Calculated properties

Task: estimate the PBEsol+DMFT result for neutral tantalum on the tin site (Ta_Sn) in Fe3SnTa2 in P63/mmc (36 atoms per supercell).
Answer: largest lasting magnetic moment of any d shell in the paramagnetic regime 1.256 Bohr magnetons and maximum short-time (τ = 0) d-shell moment 2.103 Bohr magnetons

Q: What does PBEsol+DMFT give for an iridium-on-iron substitution (Ir_Fe) in L10 FeNi in P4/mmm (1/16 substitution)?
A: The largest lasting magnetic moment of any d shell in the paramagnetic regime is 2.233 Bohr magnetons and the maximum short-time (τ = 0) d-shell moment is 2.576 Bohr magnetons.

Q: What does PBEsol+DMFT give for Co2Fe3Ni5 in P2/m?
A: The largest lasting magnetic moment of any d shell in the paramagnetic regime is 2.163 Bohr magnetons and the maximum short-time (τ = 0) d-shell moment is 2.548 Bohr magnetons.

Q: What does PBEsol+DMFT give for NiPd2Te2(0 1 0) surface in Ibam (d_slab = 5.6 Å)?
A: The largest lasting magnetic moment of any d shell in the paramagnetic regime is 0.108 Bohr magnetons, the maximum short-time (τ = 0) d-shell moment is 1.006 Bohr magnetons and the quasiparticle mass renormalization is 1.207.

Task: estimate the PBEsol+DMFT result for CuFeSb(1 0 0) surface in P4/nmm (d_slab = 3.8 Å).
Answer: largest lasting magnetic moment of any d shell in the paramagnetic regime 2.604 Bohr magnetons and maximum short-time (τ = 0) d-shell moment 2.783 Bohr magnetons

Task: estimate the PBEsol+DMFT result for Co2GaGe2 in P-3m1.
Answer: largest lasting magnetic moment of any d shell in the paramagnetic regime 0.062 Bohr magnetons and maximum short-time (τ = 0) d-shell moment 1.345 Bohr magnetons

Task: estimate the PBEsol+DMFT result for NiPtSb4 in P2/m.
Answer: largest lasting magnetic moment of any d shell in the paramagnetic regime 0.051 Bohr magnetons, maximum short-time (τ = 0) d-shell moment 0.987 Bohr magnetons and quasiparticle mass renormalization 1.063

Task: estimate the PBEsol+DMFT result for BaRuP in P4/nmm.
Answer: largest lasting magnetic moment of any d shell in the paramagnetic regime 0.043 Bohr magnetons, maximum short-time (τ = 0) d-shell moment 1.425 Bohr magnetons and quasiparticle mass renormalization 1.042